Q: What does HSE06 hybrid DFT give for O-site H in A-La2O3 (site 1a, local environment La: 6, O: 6, mean bond length at the site 2.94 Å) (remark: this charge state isn't settled)?
A: The distance between H and its nearest neighbor La in the -1 charge state is 2.79 Å and the magnitude of the H displacement from its lattice site for defect charge -1 is 0.00 Å.